Calculated properties

- FePdSb2Zr2 (space group I-42d), at a temperature of 600 K: DFT-r2SCAN lattice heat conductivity 5.0 W/(m·K), isotope-pure lattice thermal conductivity (LTC) 5.0 W/(m·K), phonon thermal conductivity κph in grains of size 100 nm 3.7 W/(m·K), lattice thermal diffusivity 2.5 mm²/s, CV per unit volume 2.03 MJ/(m³ K), heat-capacity-weighted anharmonic phonon linewidth as a percentage of frequency 1.2
- ZnIn2Te2Se2 (space group P1), at 600 K: r2SCAN+rVV10 lattice heat conductivity 2.0 W/(m·K), isotope-pure lattice thermal conductivity (LTC) 2.0 W/(m·K), phonon thermal conductivity κph in grains of size 100 nm 1.4 W/(m·K), lattice thermal diffusivity 1.5 mm²/s, CV per unit volume 1.36 MJ/(m³ K), heat-capacity-weighted anharmonic phonon linewidth as a percentage of frequency 2.7
- As3OSr3Ta (space group Pnma), at a temperature of 300 K: r2SCAN+rVV10 lattice thermal conductivity (κl) along [100] 4.3 W/(m·K), LTC along the b-axis 3.9 W/(m·K), κ_lat (c axis) 2.3 W/(m·K)
- PbGa2O4 (space group Ama2), at 300 K: DFT-r2SCAN lattice thermal conductivity (κl) along [100] 1.2 W/(m·K), LTC along the b-axis 1.3 W/(m·K), κ_lat (c axis) 1.2 W/(m·K)
- AuFO (space group R-3), at a temperature of 300 K: DFT-r2SCAN lattice thermal conductivity (κl) along [100] 3.1 W/(m·K), LTC along the b-axis 3.1 W/(m·K), κ_lat (c axis) 2.7 W/(m·K)
- F4MnNa (space group P21/c), at a temperature of 300 K: r2SCAN+U lattice thermal conductivity (κl) along [100] 2.0 W/(m·K), LTC along the b-axis 2.7 W/(m·K), κ_lat (c axis) 3.1 W/(m·K)
- TlSmW2O8 (space group C2/c), at 300 K: DFT-r2SCAN lattice thermal conductivity (κl) along [100] 1.9 W/(m·K), LTC along the b-axis 1.4 W/(m·K), κ_lat (c axis) 2.4 W/(m·K)
- C2NiSr (space group Amm2), at a temperature of 300 K: DFT-r2SCAN lattice thermal conductivity (κl) along [100] 12 W/(m·K), LTC along the b-axis 17 W/(m·K), κ_lat (c axis) 18 W/(m·K)
- SrMg2MoN4 (space group Pmn21), at 600 K: DFT-r2SCAN lattice heat conductivity 4.1 W/(m·K), isotope-pure lattice thermal conductivity (LTC) 4.1 W/(m·K), phonon thermal conductivity κph in grains of size 100 nm 2.8 W/(m·K), lattice thermal diffusivity 1.6 mm²/s, CV per unit volume 2.60 MJ/(m³ K), heat-capacity-weighted anharmonic phonon linewidth as a percentage of frequency 2.9
- Al2MoO9Sr3 (space group P-3m1), at a temperature of 600 K: DFT-r2SCAN lattice heat conductivity 4.5 W/(m·K), isotope-pure lattice thermal conductivity (LTC) 4.5 W/(m·K), phonon thermal conductivity κph in grains of size 100 nm 3.9 W/(m·K), lattice thermal diffusivity 1.3 mm²/s, CV per unit volume 3.38 MJ/(m³ K), heat-capacity-weighted anharmonic phonon linewidth as a percentage of frequency 4.4
- CrO6SeY (space group P-31c), at a temperature of 600 K: r2SCAN+U lattice heat conductivity 6.1 W/(m·K), isotope-pure lattice thermal conductivity (LTC) 6.1 W/(m·K), phonon thermal conductivity κph in grains of size 100 nm 4.9 W/(m·K), lattice thermal diffusivity 1.9 mm²/s, CV per unit volume 3.29 MJ/(m³ K), heat-capacity-weighted anharmonic phonon linewidth as a percentage of frequency 1.8
- AlGaO3 (space group R32), at a temperature of 300 K: DFT-r2SCAN lattice heat conductivity 15 W/(m·K), isotope-pure lattice thermal conductivity (LTC) 15 W/(m·K), phonon thermal conductivity κph in grains of size 100 nm 8.4 W/(m·K), lattice thermal diffusivity 4.7 mm²/s, CV per unit volume 3.15 MJ/(m³ K), heat-capacity-weighted anharmonic phonon linewidth as a percentage of frequency 1.3
- Ba2BiCa2OP (space group I4mm), at a temperature of 300 K: r2SCAN+rVV10 lattice thermal conductivity (κl) along [100] 3.4 W/(m·K), LTC along the b-axis 3.4 W/(m·K), κ_lat (c axis) 1.5 W/(m·K)
- Al2BiP (space group I-42d), at 300 K: r2SCAN+rVV10 lattice thermal conductivity (κl) along [100] 24 W/(m·K), LTC along the b-axis 24 W/(m·K), κ_lat (c axis) 20 W/(m·K)
- AgO6SbSr2 (space group P21/c), at a temperature of 300 K: DFT-r2SCAN lattice heat conductivity 4.4 W/(m·K), isotope-pure lattice thermal conductivity (LTC) 4.4 W/(m·K), phonon thermal conductivity κph in grains of size 100 nm 3.5 W/(m·K), lattice thermal diffusivity 1.9 mm²/s, CV per unit volume 2.35 MJ/(m³ K), heat-capacity-weighted anharmonic phonon linewidth as a percentage of frequency 2.5
- Cr3FeO8Zn2 (space group R-3m), at a temperature of 300 K: r2SCAN+U lattice thermal conductivity (κl) along [100] 34 W/(m·K), LTC along the b-axis 34 W/(m·K), κ_lat (c axis) 33 W/(m·K)
- NaO2Pr (space group I41/amd), at a temperature of 300 K: DFT-r2SCAN lattice heat conductivity 6.2 W/(m·K), isotope-pure lattice thermal conductivity (LTC) 6.2 W/(m·K), phonon thermal conductivity κph in grains of size 100 nm 3.9 W/(m·K), lattice thermal diffusivity 2.7 mm²/s, CV per unit volume 2.26 MJ/(m³ K), heat-capacity-weighted anharmonic phonon linewidth as a percentage of frequency 3.0
- CoCuO3 (space group R-3), at a temperature of 300 K: r2SCAN+U lattice heat conductivity 37 W/(m·K), isotope-pure lattice thermal conductivity (LTC) 37 W/(m·K), phonon thermal conductivity κph in grains of size 100 nm 17 W/(m·K), lattice thermal diffusivity 11 mm²/s, CV per unit volume 3.29 MJ/(m³ K), heat-capacity-weighted anharmonic phonon linewidth as a percentage of frequency 0.57
- As2AuCuNa4 (space group C2/m), at a temperature of 300 K: DFT-r2SCAN lattice heat conductivity 1.5 W/(m·K), isotope-pure lattice thermal conductivity (LTC) 1.5 W/(m·K), phonon thermal conductivity κph in grains of size 100 nm 1.2 W/(m·K), lattice thermal diffusivity 0.80 mm²/s, CV per unit volume 1.86 MJ/(m³ K), heat-capacity-weighted anharmonic phonon linewidth as a percentage of frequency 3.3
- mixed-valence perovskite AuBr3Cs, at a temperature of 300 K: r2SCAN+rVV10 lattice thermal conductivity (κl) along [100] 0.39 W/(m·K), LTC along the b-axis 0.39 W/(m·K), κ_lat (c axis) 0.32 W/(m·K)
- CaK2Se4Th (space group P2/m), at a temperature of 600 K: r2SCAN+rVV10 lattice thermal conductivity (κl) along [100] 1.2 W/(m·K), LTC along the b-axis 1.9 W/(m·K), κ_lat (c axis) 0.91 W/(m·K)
- S5SnSr4 (space group I4), at a temperature of 300 K: r2SCAN+rVV10 lattice heat conductivity 2.3 W/(m·K), isotope-pure lattice thermal conductivity (LTC) 2.3 W/(m·K), phonon thermal conductivity κph in grains of size 100 nm 1.6 W/(m·K), lattice thermal diffusivity 1.6 mm²/s, CV per unit volume 1.46 MJ/(m³ K), heat-capacity-weighted anharmonic phonon linewidth as a percentage of frequency 4.0
- O3Sr2Zn (space group C2/c), at a temperature of 300 K: DFT-r2SCAN lattice heat conductivity 2.0 W/(m·K), isotope-pure lattice thermal conductivity (LTC) 2.0 W/(m·K), phonon thermal conductivity κph in grains of size 100 nm 1.7 W/(m·K), lattice thermal diffusivity 0.86 mm²/s, CV per unit volume 2.37 MJ/(m³ K), heat-capacity-weighted anharmonic phonon linewidth as a percentage of frequency 4.3
- AlNaO2 (space group Pna21), at a temperature of 300 K: DFT-r2SCAN lattice thermal conductivity (κl) along [100] 7.4 W/(m·K), LTC along the b-axis 11 W/(m·K), κ_lat (c axis) 8.6 W/(m·K)
- NiO10P2Ti2 (space group P21/c), at a temperature of 300 K: r2SCAN+U lattice heat conductivity 6.0 W/(m·K), isotope-pure lattice thermal conductivity (LTC) 6.1 W/(m·K), phonon thermal conductivity κph in grains of size 100 nm 4.2 W/(m·K), lattice thermal diffusivity 2.5 mm²/s, CV per unit volume 2.39 MJ/(m³ K), heat-capacity-weighted anharmonic phonon linewidth as a percentage of frequency 1.5
- Ga4SnO8 (space group C2/m), at 300 K: DFT-r2SCAN lattice heat conductivity 14 W/(m·K), isotope-pure lattice thermal conductivity (LTC) 14 W/(m·K), phonon thermal conductivity κph in grains of size 100 nm 8.1 W/(m·K), lattice thermal diffusivity 5.2 mm²/s, CV per unit volume 2.64 MJ/(m³ K), heat-capacity-weighted anharmonic phonon linewidth as a percentage of frequency 1.3
- Ca2GaSbSe5 (space group Cmc21), at 300 K: r2SCAN+rVV10 lattice heat conductivity 0.97 W/(m·K), isotope-pure lattice thermal conductivity (LTC) 0.98 W/(m·K), phonon thermal conductivity κph in grains of size 100 nm 0.86 W/(m·K), lattice thermal diffusivity 0.61 mm²/s, CV per unit volume 1.60 MJ/(m³ K), heat-capacity-weighted anharmonic phonon linewidth as a percentage of frequency 4.1
- Ca3O6Te (space group P21/c), at a temperature of 300 K: DFT-r2SCAN lattice heat conductivity 3.3 W/(m·K), isotope-pure lattice thermal conductivity (LTC) 3.3 W/(m·K), phonon thermal conductivity κph in grains of size 100 nm 2.6 W/(m·K), lattice thermal diffusivity 1.3 mm²/s, CV per unit volume 2.48 MJ/(m³ K), heat-capacity-weighted anharmonic phonon linewidth as a percentage of frequency 2.9
- Al2Cu2SSe3 (space group C2), at a temperature of 600 K: DFT-r2SCAN lattice thermal conductivity (κl) along [100] 2.7 W/(m·K), LTC along the b-axis 2.5 W/(m·K), κ_lat (c axis) 2.5 W/(m·K)
- PdBr2 (space group C2/c), at 300 K: r2SCAN+rVV10 lattice heat conductivity 1.8 W/(m·K), isotope-pure lattice thermal conductivity (LTC) 1.8 W/(m·K), phonon thermal conductivity κph in grains of size 100 nm 1.6 W/(m·K), lattice thermal diffusivity 1.2 mm²/s, CV per unit volume 1.48 MJ/(m³ K), heat-capacity-weighted anharmonic phonon linewidth as a percentage of frequency 1.8
- Cu2HgSeSnTe3 (space group Cm), at a temperature of 300 K: r2SCAN+rVV10 lattice heat conductivity 2.0 W/(m·K), isotope-pure lattice thermal conductivity (LTC) 2.0 W/(m·K), phonon thermal conductivity κph in grains of size 100 nm 1.2 W/(m·K), lattice thermal diffusivity 1.4 mm²/s, CV per unit volume 1.42 MJ/(m³ K), heat-capacity-weighted anharmonic phonon linewidth as a percentage of frequency 3.1
- Ba2Cu3O5 (space group Cmmm), at a temperature of 300 K: DFT-r2SCAN lattice heat conductivity 5.0 W/(m·K), isotope-pure lattice thermal conductivity (LTC) 5.0 W/(m·K), phonon thermal conductivity κph in grains of size 100 nm 3.5 W/(m·K), lattice thermal diffusivity 2.1 mm²/s, CV per unit volume 2.38 MJ/(m³ K), heat-capacity-weighted anharmonic phonon linewidth as a percentage of frequency 2.8